At the r2SCAN level, Cu substituting for Hg in HgZnSeTe [R3m] (1 in 7) (remark: doubtful) shows a total spin moment m_s of the cell of 0.249 Bohr magnetons and a largest single-site spin moment (m_max) of 0.077 Bohr magnetons.
According to PBE+D3(BJ), a neutral In-site vacancy (site 3 of 4) in In2SeS [P3m1] (periodic cell with 32 atoms) (remark: doubtful: the moment doesn't fit the electron count, so bands are partly filled on this k-mesh) has a total spin moment m_s of the cell of 0.555 Bohr magnetons and a largest single-site spin moment (m_max) of 0.050 Bohr magnetons.
According to PBE+D3(BJ), I at the Se position in Hf5S8Se2 [P-3m1] (1/6 substitution) (remark: doubtful) has a total spin moment m_s of the cell of 0.445 Bohr magnetons and a largest single-site spin moment (m_max) of 0.064 Bohr magnetons.
According to r2SCAN, Zn at the Al position (site 1 of 2) in InAl5N6 [P31m] (1/15 substitution) has a total spin moment m_s of the cell of 0.999 Bohr magnetons and a largest single-site spin moment (m_max) of 0.338 Bohr magnetons.
At the PBEsol+D3(BJ) level, a neutral native N interstitial in Al2NP [R3m] (+0.75% biaxial strain in the (0001) plane of the ordered structure, 28-atom supercell) (remark: doubtful: the moment doesn't fit the electron count, so bands are partly filled on this k-mesh) shows a total spin moment m_s of the cell of 0.724 Bohr magnetons and a largest single-site spin moment (m_max) of 0.290 Bohr magnetons.
According to r2SCAN, a neutral Mg-site vacancy in magnesium carbodiimide [R-3m] (periodic cell with 32 atoms) has a total spin moment m_s of the cell of 2 Bohr magnetons and a largest single-site spin moment (m_max) of 0.148 Bohr magnetons.
According to revTPSS, Mo at the Ta position in TaNbO5 [Pm] (1/4 substitution) has a total spin moment m_s of the cell of 1 Bohr magnetons and a largest single-site spin moment (m_max) of 0.787 Bohr magnetons.
At the PBEsol level, N substituting for O (site 3 of 6) in Ga3AlO6 [Cm] (16.7% N) (remark: doubtful: the moment doesn't fit the electron count, so bands are partly filled on this k-mesh) shows a total spin moment m_s of the cell of 0.667 Bohr magnetons and a largest single-site spin moment (m_max) of 0.270 Bohr magnetons.
At the PBE+D3(BJ) level, As substituting for Se in β-InSe [P63/mmc] (1 in 16) (remark: doubtful: the moment doesn't fit the electron count, so bands are partly filled on this k-mesh) shows a total spin moment m_s of the cell of 0.555 Bohr magnetons and a largest single-site spin moment (m_max) of 0.046 Bohr magnetons.
According to PBEsol, Fe at the Sn position in cubic perovskite barium metastannate (25% Fe-doped) has a total spin moment m_s of the cell of 4 Bohr magnetons and a largest single-site spin moment (m_max) of 3.206 Bohr magnetons.
At the PBE level, vanadium at the Pt position in a sheet of platinum ditelluride (1/12 substitution) (remark: doubtful: the moment doesn't fit the electron count, so bands are partly filled on this k-mesh) shows a total spin moment m_s of the cell of 1.612 Bohr magnetons and a largest single-site spin moment (m_max) of 1.645 Bohr magnetons.
At the PBE level, Zn at the In position (site 4 of 4) in In4AlP3As2 [R3m] (6.25% Zn-doped) (remark: doubtful) shows a total spin moment m_s of the cell of 0.138 Bohr magnetons and a largest single-site spin moment (m_max) of 0.026 Bohr magnetons.
According to PBE, Ti substituting for Al (site 3 of 4) in InAl4Sb5 [Cm] (1 in 12) has a total spin moment m_s of the cell of 1 Bohr magnetons and a largest single-site spin moment (m_max) of 1.170 Bohr magnetons.
At the LDA level, N at the S position (site 2 of 5) in CdZn4S5 [R3m] (20% N-doped) (remark: doubtful: the moment doesn't fit the electron count, so bands are partly filled on this k-mesh) shows a total spin moment m_s of the cell of 0.848 Bohr magnetons and a largest single-site spin moment (m_max) of 0.723 Bohr magnetons.
According to r2SCAN, Mo at the Sb position in Na3SbSeS3 [R3m] (1/4 substitution) has a total spin moment m_s of the cell of 1 Bohr magnetons.
According to PBE+D3(BJ), a neutral In antisite on the Te site (next to 3 Ga) in InGa3Te2Se2 [P3m1] (periodic cell with 32 atoms) (remark: doubtful) has a total spin moment m_s of the cell of 0.333 Bohr magnetons and a largest single-site spin moment (m_max) of 0.035 Bohr magnetons.
According to AM05, a neutral Si-site vacancy (site 1 of 3) in HfTiZr2Si4O16 [C2] (periodic cell with 24 atoms) has a total spin moment m_s of the cell of 4 Bohr magnetons and a largest single-site spin moment (m_max) of 0.577 Bohr magnetons.
According to PBEsol, Te at the Cl position in calcium hydride chloride [P6_3/mmc] (1/8 substitution) has a total spin moment m_s of the cell of 0.926 Bohr magnetons and a largest single-site spin moment (m_max) of 0.339 Bohr magnetons.
At the PBEsol level, Ag at the Cd position in wurtzite cadmium monoxide (biaxial ε_∥ = -1% on (0001), 12.5% Ag) shows a total spin moment m_s of the cell of 0.995 Bohr magnetons and a largest single-site spin moment (m_max) of 0.312 Bohr magnetons.
According to PBEsol, a neutral native N interstitial in phenacite-type trigermanium tetranitride (periodic cell with 42 atoms) has a total spin moment m_s of the cell of 1 Bohr magnetons and a largest single-site spin moment (m_max) of 0.379 Bohr magnetons.
At the r2SCAN level, Cu at the Ni position in MnNiF4 [Cmmm] (1/4 substitution) shows a total spin moment m_s of the cell of 13 Bohr magnetons and a largest single-site spin moment (m_max) of 4.112 Bohr magnetons.
At the PBE level, a neutral native Ta interstitial in Ba2LaTaO6 [C2/m] (periodic cell with 30 atoms) (remark: doubtful) shows a total spin moment m_s of the cell of 3 Bohr magnetons and a largest single-site spin moment (m_max) of 0.792 Bohr magnetons.
According to PBEsol+U, a neutral Sr-site vacancy in distrontium titanate [Immm] ((100)-oriented, in-plane biaxial strain of -0.75%, supercell size 35 atoms) has a total spin moment m_s of the cell of 1.999 Bohr magnetons and a largest single-site spin moment (m_max) of 0.225 Bohr magnetons.
According to r2SCAN+rVV10, Mn at the Zn position (site 2 of 2) in MgHg3Zn2O6 [P3m1] (1/6 substitution) (remark: doubtful: the moment doesn't fit the electron count, so bands are partly filled on this k-mesh) has a total spin moment m_s of the cell of 4 Bohr magnetons and a largest single-site spin moment (m_max) of 3.042 Bohr magnetons.